Simulation summary

Compound; Symmetry; Theory; Result; measured
Ba₂Pb(OH)₆; R3̄, no. 148; r²SCAN+rVV10; ΔEf -1.69 eV atom⁻¹; -
ordered inverse spinel Mn₂TiO₄; -; r²SCAN+U; magnetic moment 0.00 μ_B/atom; Mn2TiO4 (spinel, Fd-3m): saturation moment per atom 0.0643 μB